Li$_{3}$TbP$_{2}$ in P-3m1, (0001) facet
functional: DFT (r2SCAN)
remark: 4f levels left out
IP: 3.02 eV

BaLaCuSe$_{3}$ in Pnma, (101) facet
functional: r2SCAN+rVV10
IP: 4.83 eV

YBi$_{3}$S$_{6}$ in P2$_{1}$/m, (10-1) facet
functional: r2SCAN+rVV10
IP: 4.78 eV

Tb$_{7}$MnI$_{12}$ in R-3, (11-20) facet
functional: DFT (r2SCAN)
remark: 4f levels left out
IP: 4.12 eV